Calculated properties

## fergusonite-type O$_4$VY, Nb-on-Y substitution, sublattice concentration 1/4
GAM results
remark: doubtful: it includes the strain energy of another functional's geometry
substitution energy: 4.88 eV

## I$_3$InSn in Cmcm, No. 63, Cl-on-I substitution (site 2 of 2), sublattice concentration 1/18
PBEsol results
substitution energy: -0.38 eV

## Al$_2$Cu$_2$S$_3$Te in C2, No. 5, Sb-on-Te substitution, sublattice concentration 1/4
r²SCAN+D3(BJ) results
substitution energy: 1.59 eV

## CuNa$_5$O$_2$S in P4/mmm, No. 123, Mg-on-Cu substitution, sublattice concentration 1/4
vdW-DF2 results
substitution energy: -0.56 eV

## GaMn$_6$V$_5$ in C2/m, No. 12, Ta-on-vanadium substitution (site 2 of 3), sublattice concentration 1/10
BLYP results
remark: doubtful: it includes the strain energy of another functional's geometry
substitution energy: 0.27 eV

## ZrNiCuAl in P-6m2, Na substituting for Zr (8-fold site), 1 in 8
r²SCAN+SOC results
substitution energy: 2.53 eV

## Sc2S in P63mc, N substituting for S, 1 in 8
r²SCAN+D3(BJ)-ATM results
substitution energy: 0.39 eV

## Ga$_2$Hf$_6$Ru in P$\bar{6}$2m, No. 189, Cd-on-Ga substitution, sublattice concentration 1/6
r2SCAN results
remark: doubtful
substitution energy: 1.55 eV

## GeSi5 in Amm2, Sn substituting for Ge, 1 in 12
MS0 results
remark: doubtful: it includes the strain energy of another functional's geometry
substitution energy: 0.64 eV

## As$_2$Cs$_2$Li$_3$Na in Pm, No. 6, Hg-on-Na substitution, sublattice concentration 1/4
SevenNet-0 (machine-learned potential) results
substitution energy: -0.25 eV

## AlCNbZr in P6$_3$mc, No. 186, Mo-on-Nb substitution, sublattice concentration 1/8
r2SCAN results
substitution energy: 0.88 eV

## rock-salt TiN in Fm-3m, Ni substituting for Ti, 1 in 16
r2SCAN results
substitution energy: 4.36 eV

## AsSn$_2$Te in P$\bar{3}$m1, No. 164, P-on-Te substitution (site 2 of 2), sublattice concentration 1/9
PBEsol results
substitution energy: 0.59 eV

## Ag$_5$Pt$_7$ in Cm, No. 8, Zn-on-Pt substitution (site 5 of 7), sublattice concentration 1/21
MACE-MPA-0 (machine-learned potential) results
substitution energy: -0.92 eV

## CuRh2O4 in Fd-3m, Se substituting for O, 1 in 16
SevenNet-0 (machine-learned potential) results
substitution energy: 1.91 eV

## SnGeTe2 in Cm, In substituting for Sn (site 3 of 4), 1 in 12
r2SCAN results
substitution energy: -0.03 eV